crystal  space group  system  functional  thermoelectric power for 10¹⁹ electrons/cm³ at 600 K in the DOS scattering model [μV/K]  thermopower at 600 K for 10¹⁹ cm⁻³ hole doping with a scattering rate proportional to the density of states [μV/K]
Bi1 Rh1 Te1  P213  temperature: 600, bands: hse06, doping: 19  Boltzmann transport with scattering in proportion to the density of states (r2SCAN's bands fitted to HSE06's, without spin-orbit coupling)  -94  311
La4 Si3  I-43d  temperature: 600, bands: hse06, doping: 19  Boltzmann transport with scattering in proportion to the density of states (r2SCAN's bands fitted to HSE06's, with spin-orbit coupling)  40  32
CsCuHfTe3  P21/m  temperature: 600, bands: hse06, doping: 19  Boltzmann transport with scattering in proportion to the density of states (r2SCAN's bands fitted to HSE06's, with spin-orbit coupling)  -355  286
Sr2GeI2  C2/m  temperature: 600, bands: hse06, doping: 19  Boltzmann transport with scattering in proportion to the density of states (r2SCAN's bands fitted to HSE06's, with spin-orbit coupling)  -309  307
Cu3HgZn2GaSiTe8  P-4  temperature: 600, bands: hse06, doping: 19  Boltzmann transport with scattering in proportion to the density of states (r2SCAN's bands fitted to HSE06's, with spin-orbit coupling)  -133  282
As2 Pt1 Sr4  I-42d  temperature: 600, bands: hse06, doping: 19  Boltzmann transport with scattering in proportion to the density of states (r2SCAN's bands fitted to HSE06's, with spin-orbit coupling)  -490  441
Au1 Sb1 Te1  C2/c  temperature: 600, bands: hse06, doping: 19  Boltzmann transport with scattering in proportion to the density of states (r2SCAN's bands fitted to HSE06's, with spin-orbit coupling)  -307  216
BaSe2  C2/c  temperature: 600, bands: hse06, doping: 19  Boltzmann transport with scattering in proportion to the density of states (r2SCAN's bands fitted to HSE06's, with spin-orbit coupling)  -407  488